Crystal & Symmetry & Case & Method & Result \\
\hline
Cu2SiSeTe2 & Cmc2_1 & - & HSE06 & calculated band gap 1.03 eV \\
Hf3Zn3N & Fd-3m & iron substitutional on zinc (Fe(Zn)) (6-fold site), substituted fraction x = 1/12 & HSE06 & M_tot per cell 1.344 μB; highest spin magnetic moment among all atomic sites 3.083 μB \\
MnNi5P & P4/mmm & neutral Mn vacancy, 28-atom cell & PBEsol & density of states N(E) averaged over approximately E_F ± 0.4 eV 0.864 states/eV per atom; spin polarization P close to the Fermi level 30.29 %; M_tot per cell 10.88 μB; highest spin magnetic moment among all atomic sites 3.251 μB \\
Ti2RuSi2 & P4/mbm & (100)-oriented surface, thickness t = 6.1 Å & PET-MAD-S 1.6 (machine-learned potential) & surface energy 2.50 J/m² \\